Calculations on orthorhombic ordered PbZnTe₀.₅Se₁.₅ [Fmm2, orthorhombic] with DFT-PBE yield a conduction-band effective mass of 0.28 m_e.

Calculations on Sn3SiO8 [R-3] (+1% uniaxial strain along [11-20]) with vdW-DF-cx yield a conduction-band effective mass of 0.13 m_e.

With GLLB-SC, we obtain for cubic ordered Ba₀.₅Sr₀.₅ZrO₃ [Fm3̄m, cubic] (-2.4% biaxial strain in the (001) plane) a conduction-band effective mass of 0.55 m_e.

With PBE+D3(BJ), we obtain for orthorhombic SiO₂ (silicon dioxide) [Pna2₁, orthorhombic] a conduction-band effective mass of 0.53 m_e. When SiO2 (amorphous) is measured, the electron mass is 0.5 m_e (film, tunnelling effective mass, thermally grown thin oxide, Fowler-Nordheim tunnelling).

With DFT (LDA), we obtain for monoclinic ordered W₀.₂₅Mo₀.₇₅STe [Pm, monoclinic] (+3% biaxial strain in the (001) plane) a conduction-band effective mass of 0.77 m_e.

With revPBE, we obtain for brannerite cadmium metavanadate (remark: doubtful) a conduction-band effective mass of 1.73 m_e.

With DFT-r2SCAN, we obtain for monoclinic Ba₂Bi₂O₅ [P2₁/c, monoclinic] (+1.2% biaxial strain in the (001) plane) a conduction-band effective mass of 0.57 m_e.

With GFN1-xTB (tight binding), we obtain for Mo4S5Se3 [P3m1] (-1.2% biaxial strain in the (0001) plane) (remark: doubtful: it relaxed to a cell whose proportions differ from the given one's by over 8%) a conduction-band effective mass of 1.01 m_e.

With DFT-PBEsol, we obtain for orthorhombic ordered Ge₀.₂₅Si₀.₇₅O₂ [Fmm2, orthorhombic] (at 12 GPa) a conduction-band effective mass of 0.68 m_e.

Calculations on GaBN2 [P-62m] with vdW-DF yield a conduction-band effective mass of 0.39 m_e.

With DFT-PBE, we obtain for tetragonal LiBeAs [P4/nmm, tetragonal] a conduction-band effective mass of 0.31 m_e.

Calculations on monoclinic ordered ZnIn₀.₅Al₁.₅O₄ [Cm, monoclinic] (+1% uniaxial strain along [100]) with DFT-PBE yield a conduction-band effective mass of 0.28 m_e.

With DFT-PBEsol, we obtain for rhombohedral ordered Cs₀.₅Na₀.₅O₄I [R3̄m, rhombohedral] a conduction-band effective mass of 0.60 m_e.

Calculations on monoclinic TiSiO₄ (titanium orthosilicate) [P2/c, monoclinic] (at 8 GPa) with DFT-PBE (remark: doubtful) yield a conduction-band effective mass of 2.18 m_e.

Calculations on trigonal ordered CuCl₀.₇₅Br₀.₂₅ [P3m1, trigonal] with GFN1-xTB (tight binding) yield a conduction-band effective mass of 0.39 m_e.

Calculations on rhombohedral BaB₂ZrO₆ [R3̄, rhombohedral] (-3% biaxial strain in the (0001) plane, other dimensions held) with PW91 (remark: doubtful) yield a conduction-band effective mass of 2.01 m_e.

With DFT (LDA), we obtain for trigonal ZnGe₂HfO₅ [P3m1, trigonal] (remark: doubtful) a conduction-band effective mass of 0.65 m_e.

With DFT-PBEsol, we obtain for tetragonal NaLaHf₂O₆ [I4̄2m, tetragonal] a conduction-band effective mass of 1.26 m_e.

With DFT-PBEsol, we obtain for tetragonal PbGeSi₄N₈ [I4̄, tetragonal] a conduction-band effective mass of 0.41 m_e.

Calculations on tetragonal LiBaGaP₂ [I4̄m2, tetragonal] (-1% uniaxial strain along [001]) with GLLB-SC yield a conduction-band effective mass of 0.36 m_e.

Calculations on Al2PAs [R3m] with SCAN yield a conduction-band effective mass of 0.32 m_e.

Calculations on tetragonal KLiTe [P4/nmm, tetragonal] (+3% biaxial strain in the (001) plane) with DFT-PBEsol yield a conduction-band effective mass of 0.24 m_e.

With DFT-PBE, we obtain for trigonal YLuO₃ [P3m1, trigonal] a conduction-band effective mass of 0.48 m_e.

Calculations on hexagonal ZrSiC₂ [P6₃mc, hexagonal] with DFT-r2SCAN yield a conduction-band effective mass of 0.25 m_e.